DFT (PBE) predicts that ZrOsP in Pnma has a bulk modulus of 228 GPa.

r2SCAN+rVV10 gives NaSbO2(OH)2 in Pnc2 a bulk modulus of 89 GPa.

r2SCAN+rVV10 predicts that Tl4GeTe3 in Cc has a bulk modulus of 25 GPa.

r2SCAN+rVV10 gives CsK2Sb in Fm-3m a bulk modulus of 16 GPa.

DFT (r2SCAN) predicts that ScCu4Al in F-43m has a bulk modulus of 135 GPa.

DFT (r2SCAN) predicts that BiZrO3F3 in R3 (non-spin-polarized) has a bulk modulus of 31 GPa.

DFT (r2SCAN) gives SrCaAu2Si2 in P-6m2 a bulk modulus of 70 GPa.

r2SCAN+rVV10 gives KNa5Bi2 in R-3m a bulk modulus of 21 GPa.